Calculated properties

## Si(111), with one H on each top Si atom, reaction Si-H* + GaMe3 → Si-GaMe2* + CH4 (ligand exchange on a hydrogen-ended surface), 1.15 nm² cell
HSE06-D3(BJ)//r2SCAN+rVV10 results
remark: its k-points omit Γ, so the gap may be too wide
vacuum-referenced LUMO level of the slab after the step and desorption of any gaseous product: -3.23 eV